orthorhombic Ba5Ge2Bi (space group Fmmm), Si_Ge defect, substitution level 1/8 by DFT-r2SCAN → density of states within about 0.4 eV of the Fermi energy 0.437 states/eV per atom
monoclinic CuAsO4 (space group C2/c), neutral Vac_O defect (site 1 of 2), 36-atom supercell, elemental reference states by DFT-r2SCAN → formation energy 2.1 eV
tetragonal Pb2Ru (space group P42/mnm) by SOGGA → calculated energy gap 0.0 eV
hexagonal IrTiGe (space group P-62c), neutral Vac_Ti defect, 36-atom supercell, elemental reference states by DFT-HSE06 (remark: doubtful: it includes the strain energy of another functional's geometry) → formation energy 3.9 eV
orthorhombic Al4CuRu3 (space group Pmmm), Zn_Al defect (next to 6 Al and 8 Ru), substitution level 1/16 by r²SCAN+rVV10+SOC → density of states within about 0.4 eV of the Fermi energy 0.328 states/eV per atom
rhombohedral BiInCs2I6(10-10) slab (space group R-3), 10.2 Å thick layer by DFT-HSE06 → CBM depth below vacuum 3.9 eV
ScCuSe2 (space group P3m1) by HISS → calculated energy gap 2.1 eV
triclinic Hg3Cs2I8 (space group P1), Se_I defect (site 4 of 5), substitution level 1/16 by DD-r²SCANH → total spin magnetic moment of the cell 1 Bohr magnetons, maximum local spin moment 0.441 Bohr magnetons